Simulation summary

crystal & case & method & remark & relaxation energy (charge +3, from the geometry of charge +4) [eV] & Huang Rhys factor (charge +3, from the geometry of charge +4) \\
\hline
β-gallia & C$_{\mathrm{i}}$ defect, net magnetization 0 μB (q = +4), 1 μB (q = +3) & HSE06 & one charge is never the lowest (negative U); from an extrapolated curve; such values missed their lab check & 2.10 & 42 \\